Simulation summary

We ran HSE06 on HfO₈Ti₃ [Immm] (+1.5% axial strain in the [010] direction) and found that its calculated energy band gap is 3.48 eV.
When SnCdSe2 [P4/mmm] is calculated with MACE-MPA-0 (machine-learned potential), the average volume per atom is 25.6 Å3/atom.
We ran HSE06+D3(BJ) on a 2D slab of GaInSb₂Te₆ (remark: doubtful: the step to a band edge, which was taken from another method's bands, may not hold here) and found that its calculated direct band gap is 0.720 eV.
We ran PBEsol on BiLi₃ [P6₃/mmc] (remark: doubtful: the average over energy may be far from the value at the Fermi level itself, and can even change the other way) and found that its electronic DOS in a window of about ±0.2 eV centered on the Fermi energy is 0.163 states/eV per atom.